Computed values

orthorhombic Ni5Co6Ir (space group Cmmm, No. 65), neutral nickel vacancy (site 3 of 3), 36-atom cell; HSE12s (remark: doubtful: the cells may be in different spin or electronic states, so their differences needn't come from the stated change); DOS within ~0.4 eV of EF 0.235 states/eV per atom; spin polarization P close to the Fermi level -18.93 %; total magnetization of the cell 54.9 μ_B; highest spin moment of any atom 2.447 μ_B
chalcopyrite CdGeAs2, phosphorus replacing arsenic, 1 in 16; optPBE-vdW (remark: doubtful: it includes the strain energy of another functional's geometry); energy of substitution 0.0 eV
Mg6Pd2Cu (space group P-3m1); PET-MAD-S 1.6 (machine-learned potential); GH 23.83 GPa; isotropic Young's modulus in the Voigt–Reuss–Hill (VRH) scheme 63.34 GPa; elastic stiffness c11 116.3 GPa; elastic stiffness c12 50.92 GPa; elastic stiffness c13 24.98 GPa; elastic stiffness c33 122.9 GPa
cubic InAuSb (space group F-43m, No. 216), (1 1 0)-oriented surface, 7.1 Å film; DFT (LDA) (remark: doubtful: it includes the strain energy of another functional's geometry); E_surf 0.6 J m-2
tetragonal TiSc2As3 (space group I4/mmm, No. 139); DFT-HSE06 (remark: doubtful: it includes the strain energy of another functional's geometry); E_form -1.4 eV/atom
3R-GaSe, lead replacing gallium (site 2 of 2), 1 in 14; rVV10; calculated ε(lowest unoccupied) − ε(highest occupied) 0.000 eV
orthorhombic CoFe3Mn (space group Imm2, No. 44), (0 1 0)-oriented surface, 3.5 Å film; DFT-r2SCAN; calculated band gap 0.0 eV
ZrCo3B2 (space group R-3m), Y substituting for Zr (site 1 of 2), 1 in 6; DFT-r2SCAN; cell length a 8.366 Å; c lattice constant 9.034 Å; average bond length at the dopant site (20 nearest neighbors) 2.930 Å; per-atom volume change ΔV/V0 0.953 %
orthorhombic Ir3B2 (space group Fdd2, No. 43), neutral interstitial nitrogen atom, 30-atom cell; rev-vdW-DF2; DOS within ~0.4 eV of EF 0.501 states/eV per atom
monoclinic InIr8La3 (space group Cm, No. 8), silver replacing iridium (site 2 of 4), 1 in 24; DFT-r2SCAN; cell length a 9.392 Å; lattice parameter b 5.413 Å; c lattice constant 9.409 Å; average bond length at the dopant site (6 nearest neighbors) 2.800 Å; per-atom volume change ΔV/V0 0.432 %
orthorhombic SrKBrI2 (space group Cmcm, No. 63), neutral iodine vacancy, 30-atom cell; HISS; calculated width of the largest electronic gap close to EF 3.588 eV; calculated ε(lowest unoccupied) − ε(highest occupied) 0.753 eV; total magnetization of the cell 1 μ_B; highest spin moment of any atom 0.059 μ_B
trigonal Sn2AuCo3 (space group P-3m1, No. 164), (10-10)-oriented surface, 14.9 Å film; r2SCAN+rVV10; net magnetic moment μ 0.7 μB per atom
tetragonal Mn4MoV5 (space group P4/mmm, No. 123); OFR2 (remark: doubtful: it includes the strain energy of another functional's geometry); E_form -0.2 eV/atom
Ba2YO3F (space group P4/nmm), (100) surface, 10.8 Å film; r2SCAN+D3(BJ); E_surf 0.8 J m-2
tetragonal Mo2SrSi2C (space group P4/mmm, No. 123), phosphorus replacing carbon, 1 in 4; DFT-PBEsol; DOS within ~0.4 eV of EF 0.513 states/eV per atom
triclinic Zn4Cd3Te7 (space group P1, No. 1), antimony replacing tellurium (site 3 of 7), 1 in 14; AK13; calculated width of the largest electronic gap close to EF 1.728 eV; calculated ε(lowest unoccupied) − ε(highest occupied) 0.000 eV